GGA-PBE run on ordered HgS₀.₅Te₀.₅ (space group P-4m2), biaxially strained by -0.5% in the (001) plane finished: volume = 31.7 Å³/atom